We ran MACE-MPA-0 (machine-learned potential) on Co8 Ga1 Nb2 Ni1 (P3m1, #156) and found that its formation energy is -0.08 eV per atom.